Computed values

We ran r²SCAN+rVV10 on the (0001) surface of NdSb3Te6 (R-3m) and found that its E_surf is 0.15 J m-2.